First-principles data

Formula  Space group  System  Theory  Remark  Result
4H-silicon carbide  -  defect pair of a C interstitial and P at the Si position, in its lowest form at each charge  DD-r2SCAN  not checked against measurements  relaxation volume in charge state 0 9.7 Å3; slope of the defect formation energy versus biaxial strain in the (001) plane (tensile positive) for charge state 0 -374 meV/%; strain derivative of the defect formation energy for uniaxial stress along [100] (tensile strain positive), charge state 0, minimum over defect orientations -235 meV/%; strain sensitivity of the defect formation energy under [100] uniaxial tensile stress, signed maximum over orientations (q = 0) 22 meV/%
monoclinic ZrO2  P21/c  Al on Zr's site next to Cl on O's site, in its lowest form at each charge  HSEsol  not checked against measurements  relaxation volume in charge state 0 4.8 Å3; slope of the defect formation energy versus biaxial strain in the (001) plane (tensile positive) for charge state 0 24 meV/%; dE_f/dε (uniaxial stress ∥ [100], tensile ε > 0, q = 0) -19 meV/%